First-principles data

According to RPBE on rescaled r2SCAN geometries, a suspended 1.07 nm diameter [110]-oriented nanowire of RhSi (space group P2₁3) (wire stoichiometry Rh₂₃Si₂₃, 46 atoms in the 1D unit cell) (remark: not checked against measurements) has a per-atom excess energy E_exc vs. bulk (0 K) of 0.480 eV per atom and an excess energy per unit nominal surface area at 0 K of 1.56 J/m².